* BaLa$_{2}$Te$_{3}$ (space group P$\bar{3}$m1): PBEsol with spin–orbit coupling median phonon energy weighted by contribution to the resistivity at 77 K 9.7 meV
* YAgSb$_{2}$ (space group P4/nmm): PBEsol with spin–orbit coupling median phonon energy weighted by contribution to the resistivity at 77 K 13 meV
* 1T-RhTe$_{2}$: r2SCAN meta-GGA median phonon energy weighted by contribution to the resistivity at 77 K 7.9 meV
* CuAu$_{3}$ (space group Pm$\bar{3}$m): r2SCAN meta-GGA median phonon energy weighted by contribution to the resistivity at 77 K 8.9 meV